r2SCAN+DMFT at 600 K with U = 6.2 eV and a fixed double counting, paramagnetic gives Fe6 Sc1 Ti1 Zr1 (I-4m2) (u: 6.2, double counting: fixed, bands: r2scan, kelvin: 600) a band gap of the paramagnetic state from DMFT of 0.0 eV, a largest screened local moment along one axis from paramagnetic DMFT of 0.81 Bohr magnetons and a largest equal-time local moment along one axis in DMFT of 1.97 Bohr magnetons. r2SCAN gives CaCdTe2 (P-421m) a total magnetic moment per atom of 0.0 μ_B/atom. r2SCAN+DMFT at 600 K with a fixed double counting, paramagnetic gives YMnC2 (Cmcm) (double counting: fixed, bands: r2scan, kelvin: 600) a band gap of the paramagnetic state from DMFT of 0.0 eV, a largest screened local moment along one axis from paramagnetic DMFT of 1.16 Bohr magnetons and a largest equal-time local moment along one axis in DMFT of 2.17 Bohr magnetons. r2SCAN+rVV10 gives VAs (vanadium arsenide) (P63/mmc) a D_calc of 6.47 g cm⁻³, a cohesive energy per atom of 4.67 eV per atom and a density of states at the Fermi energy of 0.31 per eV per atom. When VAs (Pnma) is measured, the density is 6.28 g/cm³. r2SCAN+U predicts that the (021) surface of MnSO4 (Cmcm) has a γ_surf of 0.7 J/m². r2SCAN predicts that Cu2NiIn (Fm-3m) has an average volume per atom of 13 A^3/atom. r2SCAN gives TaAs2 (tantalum diarsenide) (C2/m) a K0 of 144 GPa. r2SCAN predicts that Ge4 Rh2 Sr1 (P4/mmm) has a D_calc of 6.75 g cm⁻³, an E_compound − E_competing phases of 232 meV atom⁻¹, a cohesive energy per atom of 4.40 eV per atom and a density of states at the Fermi energy of 0.36 per eV per atom.